First-principles data

Compound	Case	Method	Remark	Cl 2p3/2 binding energy (referenced to the vacuum level of the adsorbate-free surface, calibrated to one measured line) [eV]
chlorinated α-Al2O3(0001), with 5.1 terminal Cl and 5.1 bridging OH per nm²	surface Cl atom (bonded to Al; accepting an H bond from O; 0.2 Å below the adsorbate-free surface's top heavy atom) beside the adsorbed product of the step O-H* + SiH(NMe2)3 → O-SiH(NMe2)2* + HNMe2, coverage 0.73 per nm²	r2SCAN ΔSCF on r2SCAN+rVV10 geometries	its lab check passed, but had no case like this; the product may have lower forms	205.25